Calculated properties

Formula	Space group	experiment	Functional	Result
Mn2VSbO6	P21/c	-	r2SCAN+U	volumetric mass density 5.80 g/cm3; energy relative to competing phases 35 meV per atom
monoclinic Pd8Zn2Sb	#12	-	DFT-r2SCAN	volumetric mass density 11.01 g/cm3; energy relative to competing phases 26 meV per atom; energy of cohesion 3.88 eV/atom; electronic DOS g(EF) 0.34 per eV per atom
tetragonal NbMn2Ni9	#123	-	DFT-r2SCAN	volumetric mass density 8.78 g/cm3; energy relative to competing phases 15 meV per atom; energy of cohesion 4.78 eV/atom; electronic DOS g(EF) 0.52 per eV per atom
monoclinic Cd(C6H4N5)2·2H2O	#14	-	r2SCAN+rVV10	volumetric mass density 2.07 g/cm3; energy relative to competing phases 224 meV per atom; energy of cohesion 4.84 eV/atom
hexagonal Y5Ir3	#193	-	DFT-r2SCAN	volumetric mass density 9.07 g/cm3; energy relative to competing phases 49 meV per atom; energy of cohesion 6.03 eV/atom; electronic DOS g(EF) 0.59 per eV per atom
hexagonal ScPt2B	#180	-	DFT-r2SCAN	volumetric mass density 12.29 g/cm3; energy of cohesion 6.40 eV/atom; electronic DOS g(EF) 0.161 per eV per atom
Ce2Ag5CdTe6	P1	-	r2SCAN+rVV10	volumetric mass density 6.98 g/cm3; energy relative to competing phases 115 meV per atom; energy of cohesion 3.55 eV/atom
TiTe4	P4/mcc	-	DFT-r2SCAN	volumetric mass density 6.14 g/cm3; energy relative to competing phases 33 meV per atom; energy of cohesion 3.22 eV/atom; electronic DOS g(EF) 0.28 per eV per atom
tetragonal MgCdSi2As4	#82	-	DFT-r2SCAN	volumetric mass density 4.32 g/cm3; energy relative to competing phases -2 meV per atom; energy of cohesion 3.26 eV/atom
Ba8Sr23LuO32	P4/mmm	-	DFT-r2SCAN	volumetric mass density 5.44 g/cm3; energy relative to competing phases 63 meV per atom; energy of cohesion 5.26 eV/atom; electronic DOS g(EF) 0.09 per eV per atom
orthorhombic Ho8Cu8HgPb7	#42	-	DFT-r2SCAN	volumetric mass density 10.99 g/cm3; energy relative to competing phases 96 meV per atom; electronic DOS g(EF) 0.43 per eV per atom
chalcopyrite ZnSiAs2	I-42d	density 4.7 g/cm³ (chalcopyrite)	DFT-r2SCAN	volumetric mass density 4.71 g/cm3; energy relative to competing phases -106 meV per atom; energy of cohesion 3.25 eV/atom
orthorhombic Ba5Sc6O14	#36	-	DFT-r2SCAN	volumetric mass density 4.26 g/cm3; energy relative to competing phases 128 meV per atom; energy of cohesion 6.33 eV/atom
Ba3Pt4Bi4	C2/m	-	DFT-r2SCAN	volumetric mass density 10.39 g/cm3; energy of cohesion 4.23 eV/atom; electronic DOS g(EF) 0.503 per eV per atom
SrTbF5	P21/c	-	DFT-r2SCAN	volumetric mass density 5.94 g/cm3; energy relative to competing phases 31 meV per atom
orthorhombic BaGd2NiO5	#71	-	DFT-r2SCAN	volumetric mass density 7.75 g/cm3; energy relative to competing phases -1 meV per atom; energy of cohesion 6.20 eV/atom
tetragonal CsFeAs	#129	-	r2SCAN+rVV10	volumetric mass density 5.49 g/cm3; energy of cohesion 3.28 eV/atom
cubic LiPdCdIn	#216	-	DFT-r2SCAN	volumetric mass density 8.20 g/cm3; energy relative to competing phases -22 meV per atom; energy of cohesion 2.78 eV/atom; electronic DOS g(EF) 0.28 per eV per atom
orthorhombic NiGe	-	-	DFT-r2SCAN	volumetric mass density 8.20 g/cm3; energy relative to competing phases -38 meV per atom; energy of cohesion 4.53 eV/atom; electronic DOS g(EF) 0.29 per eV per atom
3C-SiC	#216	density 3.17 g/cm³ (β, fcc), cohesive energy 1185 kJ/mol (zinc blende)	DFT-r2SCAN	volumetric mass density 3.22 g/cm3; energy relative to competing phases -294 meV per atom; energy of cohesion 6.44 eV/atom
orthorhombic Ag2SiTe2Se	#44	-	r2SCAN+rVV10	volumetric mass density 5.75 g/cm3; energy relative to competing phases 109 meV per atom; energy of cohesion 3.22 eV/atom; electronic DOS g(EF) 0.17 per eV per atom
triclinic Sr3AuZr4(AsO4)8	#1	-	DFT-PBEsol	volumetric mass density 4.46 g/cm3; energy relative to competing phases 84 meV per atom
antiperovskite Sr3SnO	-	density 4.78 g/cm³ (perovskite type)	r2SCAN+rVV10	volumetric mass density 4.92 g/cm3; energy relative to competing phases -65 meV per atom; energy of cohesion 4.17 eV/atom
CdHCl3	P21	-	r2SCAN+rVV10	volumetric mass density 3.22 g/cm3; energy relative to competing phases 14 meV per atom; energy of cohesion 2.62 eV/atom
CoRu6Al	P4/mmm	-	DFT-r2SCAN	volumetric mass density 10.80 g/cm3; energy relative to competing phases 219 meV per atom; energy of cohesion 5.72 eV/atom; electronic DOS g(EF) 1.04 per eV per atom
triclinic FeGa8(BF3)(BF4)7	#1	-	DFT-r2SCAN	volumetric mass density 2.91 g/cm3; energy relative to competing phases 101 meV per atom; energy of cohesion 4.64 eV/atom
trigonal BaCu2GeS4	#152	BaCu2GeS4 (trigonal): density 4.32 g/cm³ (experimental density)	DFT-r2SCAN	volumetric mass density 4.46 g/cm3; energy relative to competing phases -3 meV per atom; energy of cohesion 4.15 eV/atom
orthorhombic Hg2ZnS3	#36	-	DFT-r2SCAN	volumetric mass density 6.59 g/cm3; energy relative to competing phases 27 meV per atom; energy of cohesion 2.34 eV/atom
fcc Sr	-	density 2.58 g/cm³ (fcc, 298 K, uncertain), cohesive energy 39.7 kcal/mol, or 1.72 eV per atom (heat of sublimation)	r2SCAN+rVV10	volumetric mass density 2.59 g/cm3; energy of cohesion 1.94 eV/atom; electronic DOS g(EF) 0.689 per eV per atom
FeOCl-type ZrNBr	-	-	r2SCAN+rVV10	volumetric mass density 4.77 g/cm3; energy relative to competing phases 43 meV per atom; energy of cohesion 5.99 eV/atom
tetragonal Zr4MoZn3	#123	-	DFT-r2SCAN	volumetric mass density 7.35 g/cm3; energy relative to competing phases 11 meV per atom; energy of cohesion 4.36 eV/atom; electronic DOS g(EF) 0.61 per eV per atom
hexagonal Ti5CuSn3	#193	-	DFT-r2SCAN	volumetric mass density 6.82 g/cm3; energy relative to competing phases -17 meV per atom; energy of cohesion 4.50 eV/atom; electronic DOS g(EF) 0.64 per eV per atom